DFT results

formula  case  method  remark  Cu 3d contribution to the hole orbital after ionisation without geometry relaxation [%]  O 2p contribution to the hole orbital after ionisation without geometry relaxation [%]  C 2p contribution to the hole orbital after ionisation without geometry relaxation [%]  RMS radius of the vertically ionized orbital [Å]
gaseous Cu(acac)(PH3)  name: (acetylacetonato)(phosphine)copper  ωB97M-V//ωB97X-D3(BJ)  -  47  39  7  1.8
gaseous Cu(NH2)(acac)  name: (acetylacetonato)(amido)copper  ωB97M-V//ωB97X-D3(BJ)  spin-contaminated  52  36  6  1.6